Calculations on the gas-phase reaction RhClF5 + HCl → RhCl2F4 + HF with transition-state theory with Eckart tunneling on CCSD(T)//ωB97X-D3(BJ) (remark: the same calculation in ωB97M-V missed its lab check on rates; in ωB97M-V at 300 °C it's limited by collisions, so only an upper bound; overstated, as the saddle lies below the reactants; another path may be far faster; its basis overbinds saddles with such heavy atoms, so the barrier is probably too low) yield a log10 of the rate constant in cm³ molecule⁻¹ s⁻¹ (100 °C, high-pressure limit) of -9.6, a log10 of the rate constant in cm³ molecule⁻¹ s⁻¹ (200 °C, high-pressure limit) of -9.9, a log10 of the rate constant in cm³ molecule⁻¹ s⁻¹ (300 °C, high-pressure limit) of -10.2 and a log10 of the rate constant in cm³ molecule⁻¹ s⁻¹ (400 °C, high-pressure limit) of -10.4.
With r²SCAN, we obtain for a Ga atom (neighbours O at 1.86, 1.87, 1.95, 1.95 and 1.97 Å; nearest metal In at 2.95 Å; 5.31 Å from the defect) at an O vacancy with one H 2.4 Å away (charge 0; as H on metal; the missing O was bonded to 1 In and 2 Ga; the metals nearest to the vacant site are In at 1.8 Å, In at 2.4 Å, Ga at 2.6 Å, Zn at 3.0 Å and Ga at 3.5 Å) in non-crystalline In–Ga–Zn oxide with [In]:[Ga]:[Zn] = 2:1:1 (remark: not checked against measurements; a learned potential made the glass; this method's Ga and In couplings were 30 to 70% too small in two measured radicals; the isotropic part lacks core polarization; this form is never the stable one in HSE06) an isotropic ⁶⁹Ga hyperfine coupling of 28.3 MHz, a principal ⁶⁹Ga hyperfine value (smallest in size) of 26.8 MHz, a principal ⁶⁹Ga hyperfine value (middle in size) of 27.1 MHz and a principal ⁶⁹Ga hyperfine value (largest in size) of 30.9 MHz.
Calculations on a vacancy of Si next to interstitial H in alpha-quartz SiO2 in P3221 (net spin 0 μB at charge -1 and 1 μB at charge -2) with HSE (remark: a lower electronic state was found; one charge is never the lowest (negative U); one vibration describes it poorly; from an extrapolated curve; such values missed their lab check) yield a Huang Rhys factor (charge -2, from the geometry of charge -1) of 150.
With r2SCAN+rVV10, we obtain for a substrate-free Hf0.5Zr0.5O2 film 5 cation layers thick, cut parallel to the (111) plane of the monoclinic P21/c crystal (3 NH3 adsorbed on each side of the slab per 49 Å² cell, alternating Hf and Zr cation planes) (remark: not checked against measurements) a mean cation Bader charge in cation layer 1 (counted from the surface, mean of both faces) of 2.63 e, a mean cation Bader charge in cation layer 2 (counted from the surface, mean of both faces) of 2.66 e and a mean cation Bader charge in cation layer 3 (counted from the surface, mean of both faces) of 2.66 e.
Calculations on an O atom (bonded to 1 Ga and 2 Zn; 3.14 Å from the defect) at an O vacancy (charge +2; the missing O was bonded to 1 In, 1 Ga and 1 Zn; nearest metals Ga at 2.4 Å, In at 2.5 Å, Zn at 2.6 Å, Ga at 2.8 Å and Zn at 3.3 Å) in a-InGaZnO4 (low density, 5.24 g/cc) with r²SCAN (remark: such values missed their lab check; a learned potential made the glass) yield a quadrupole coupling C_Q of ¹⁷O of 4.96 MHz and a field-gradient asymmetry η of 0.21.
Calculations on an ordered monolayer of C6H6O (R-OH → RO* + H*, R = phenyl, H* on a surface anion) on bare hexagonal La2O3(0001) (4.99 molecules per nm², 2 per cell) with optB88-vdW on rev-vdW-DF2 geometries (remark: this kind of calculation missed its lab check; such changes were mostly too negative; includes a rearrangement of the surface) yield a change in work function on coating (the step in the vacuum level, with no band bending) of -0.28 eV.
Calculations on a Si dangling bond (backed by two O and one Si) with As in place of the Si near the interface of SiO2 on Si0.75Ge0.25(110) strained to Si (1.4 Å into the amorphous SiO2 from interface 1) with HSE (remark: one site in one model) yield a net spin moment (charge state 0) of 0.00 μB, a length of the As atom's shortest bond, to O (charge state 0) of 1.767 Å and an intrinsic atomic orbital (IAO) charge of the As atom (charge state 0) of 0.94 e.
With PBE0-D3(BJ)//ωB97X-D3(BJ), we obtain for gaseous Rh(OH)3F3 (remark: the doublet is spin-contaminated, so the true gap may be twice this) an energy of the doublet relative to the quartet of 5.6 kJ/mol.